## YTiTa2O8 (P2, #3)
DFT-LDA results
electronic density of states near the Fermi level (within about 0.4 eV): 0.363 states/eV per atom
spin polarization around the Fermi energy: 73.89 %
highest spin magnetic moment among all atomic sites: 0.671 μB

## FeCo9Pt2 (P3m1, #156)
HSE results
remark: doubtful: the cell isn't fully relaxed
electronic density of states near the Fermi level (within about 0.4 eV): 0.298 states/eV per atom
spin polarization around the Fermi energy: -18.42 %
highest spin magnetic moment among all atomic sites: 3.203 μB